Computed values

compound	case	method	remark	result
an O vacancy near the interface of amorphous Al2O3 on amorphous InGaZnO4	0.7 Å into the amorphous InGaZnO4 from interface 2	TASK	one site in one model; the glass itself may hold the carrier; a lower structure may be missing; the same calculation in HSE06 missed its lab check	ε(+2/0) − E_VBM, a-InGaZnO₄ 2.21 eV
V_O with 2 N substituted for 2 adjacent O near the amorphous SiO₂/amorphous InGaZnO₄ interface (model 2)	2.3 Å into the amorphous InGaZnO4 from interface 1	TASK	one site in one model; a metastable level in HSE06; the glass itself may hold the carrier; includes a wider rearrangement of the stack; an unsure charge correction; its depth differs with its charge; the same calculation in HSE06 missed its lab check	ε(+3/+2) − E_VBM, a-InGaZnO₄ 1.64 eV